Simulation summary

| Compound | Space group | Case | Theory | Remark | Result |
|---|---|---|---|---|---|
| Ru2GeSi | P21 | uniaxially strained by +4.5% along [100], zero transverse strain | PBEsol | - | strain-induced change in total energy 21.50 meV per atom; uniaxial stress σ (positive in tension) 10.85 GPa |
| Lu4ScGaAl2O12 | R3 | -1.2% strain applied along the [1-100] axis | PBE | doubtful: it includes the strain energy of another functional's geometry | strain-induced change in total energy 3.267 meV per atom |
| Lu | P63/mmc | ε_biax = +3% in the (0001) plane | PET-OMAD-S (machine-learned potential) | - | strain-induced change in total energy 15.70 meV per atom; average in-plane stress (tensile positive) 2.961 GPa |
| K2S2O4ClF | Pm | -2% strain applied along the [100] axis | SevenNet-l3i5 (machine-learned potential) | - | strain-induced change in total energy 0.439 meV per atom; uniaxial stress σ (positive in tension) -0.320 GPa |